Formula  Space group  Functional  Result
Sr3GeSe  P3m1  GGA-PBEsol  average volume per atom 33.7 Å^3/atom
Mg3Pb5S7Se  #160  r²SCAN  calculated minimum vertical band gap 1.088 eV